Simulation summary

crystal & space group & case & method & remark & result \\
\hline
USbBi & P4/nmm & +1.2% biaxial strain in the (001) plane & PET-OMat-S (machine-learned potential) & - & V/N 29 A^3/atom \\
Bi2FeScO6 & P4/mmm & on the lattice of Bi2FeAlO6 & DFT-HSE06 & - & magnetization M 0.1 μ_B/atom \\
BaCaRuInO6 & F-43m, No. 216 & - & DFT-HSE06 & not the ground state & mass density 6.157 g cm⁻³; mean NN distance 2.132 angstrom; length of lattice vector a 8.082 angstrom; ⟨d⟩ from the In site to its 6 NNs 2.114 angstrom \\
Cd3Al2S5Se & R3, No. 146 & - & DFT-PBEsol & - & electron effective mass 0.22 m_e \\
Co2Pt & P-3m1, No. 164 & - & DFT-PBEsol & - & V/N 12 A^3/atom \\
Fe5Ga2Pb & I4/mmm, No. 139 & - & DFT-r2SCAN & doubtful: it includes the strain energy of another functional's geometry & heat of formation 0.2 eV per atom \\
Cr3Co4Sn2 & P-3m1, No. 164 & - & DFT-HSE06 & not the ground state; doubtful & heat of formation 0.1 eV per atom \\
Ti2Rh & I4/mmm, No. 139 & at p = 10 GPa & DFT-HSE06 & - & density of electronic states g(E) within roughly 0.2 eV on either side of the Fermi level 0.299 states/eV per atom; average band velocity magnitude at E_F 6.012 10⁵ m/s \\